Calculated properties

trigonal In4Al2As3Sb3 (#156) | MACE-MPA-0 (machine-learned potential) (remark: without LO-TO splitting) | maximum zone-center phonon frequency (no LO-TO splitting): 321 1/cm